Simulation summary

Q: What does LDA on r2SCAN+rVV10 geometries give for Mg-doped 180° (010) domain wall (Mg on the Hf site) in the polar orthorhombic Pca2_1 phase of HfO2 (tetragonal order retained and polar layers in registry across the DW, defect charge -2, site (0, 0, 0) of the nonpolar reference cell, 1 defect/53 Å² of DW, DW propagation by intra-tetrahedral O displacement) (remark: not checked against measurements; uncorrected for its images' field, which can attract the wall; may be far too low, as this method favours a form midway through the step)?
A: The barrier for the wall to step through the defect (easier direction) is 0.121 eV and the barrier for the wall to step through the defect (harder direction) is 0.391 eV.